| Formula | System | Functional | Local magnetic moment on the solute atom [μ_B] | Change in total magnetic moment due to the defect [μ_B] |
|---|---|---|---|---|
| fcc Ni | vacancy paired with Mn on a lattice site, in the lowest form on its migration path | RPBE | 3.3 | 1.9 |
| hcp Co | vacancy paired with Au on a lattice site, in the lowest form on its migration path | DFT (PBEsol) | 0.1 | -2.8 |